Computed values

Within rMS-RPBEl, CoMoP2 (P63/mmc) is found to have an electronic density of states near the Fermi level (within about 0.4 eV) of 0.394 states/eV per atom.
Within HSE06, the point defect W(Ta) (site 2 of 2) in ordered Ta0.25Nb0.75P (#8) (1 of 4 replaced) is found to have an electronic density of states near the Fermi level (within about 0.4 eV) of 0.219 states/eV per atom.
The point defect V(Co)^{0} (next to 2 Al, 6 Co and 4 Ti) in Ti-Co-Al compound Ti2Co3Al3 (#99) (calculated in a cell of 32 atoms) was studied in r²SCAN, where its electronic density of states near the Fermi level (within about 0.4 eV) equals 0.610 states/eV per atom.
The point defect Co(Pd) in delta-Al3Pd2 (1 of 18 replaced) was studied in HSE06 (remark: doubtful: the average over energy may be far from the value at the Fermi level itself, and can even change the other way), where its electronic density of states near the Fermi level (within about 0.4 eV) equals 0.204 states/eV per atom.
Within PBEsol, the point defect Sr(Ca)^{0} (site 3 of 3) in ordered Sr0.25Ca0.75Ag (#25) (calculated in a cell of 32 atoms) is found to have an electronic density of states near the Fermi level (within about 0.4 eV) of 0.554 states/eV per atom.
Within LDA, the Zr-Mn-Al-Sn compound ZrMn6AlSn5 (#187) is found to have an electronic density of states near the Fermi level (within about 0.4 eV) of 0.741 states/eV per atom, a near-E_F spin polarization of 15.41 % and a highest spin moment of any atom of 2.043 μ_B.
Within r²SCAN, a neutral Ge vacancy (site 2 of 3) in Si2CGe (Pmm2) (48-atom cell) is found to have an electronic density of states near the Fermi level (within about 0.4 eV) of 0.109 states/eV per atom.
The point defect Ni(Ta) in body-centered cubic tantalum metal (1 of 32 replaced) was studied in optB88-vdW (remark: doubtful), where its electronic density of states near the Fermi level (within about 0.4 eV) equals 1.244 states/eV per atom.